Computed values

- low-density amorphous structure of InGaZnO4 at 5.53 grams per cubic centimetre, O atom (neighbours Ga at 1.81 Å (which has 4 O), In at 2.11 Å (6 O), In at 2.34 Å (5 O); 3.36 Å from the defect) at an O vacancy (charge +2; the missing O was bonded to 1 Ga and 2 Zn; nearest metals Zn at 2.3 Å, Ga at 2.3 Å, Ga at 3.0 Å, Zn at 3.2 Å and Ga at 3.8 Å): LAK with a full core hole on r2SCAN geometries (remark: such values missed their lab check; a learned potential made the glass; includes a lasting rearrangement of the glass) O K-edge absorption onset shift relative to the same atom without the defect -0.25 eV, O K-edge XAS centroid shift vs. the same atom in the defect-free structure 0.18 eV